DFT results

| crystal | symmetry | system | method | result |
|---|---|---|---|---|
| Zr7AgGa2 | P4/mmm | (115) surface | DFT-r2SCAN | γ_surf 1.72 J/m² |
| SrAl2ThO6 (strontium aluminum thorium oxide) | R32, no. 155 | (01-15) facet | DFT-r2SCAN | γ_surf 1.36 J/m² |
| Li2SbAsO4F4 | P-1, no. 2 | - | r2SCAN+rVV10 | mass per unit volume 4.84 g/cm³; E_hull (compound itself excluded from the hull) 8 meV/atom; cohesive energy E_c 4.24 eV per atom |
| BeHgSi2As4 | I-4, no. 82 | - | r2SCAN+rVV10 | calculated energy gap 1.31 eV |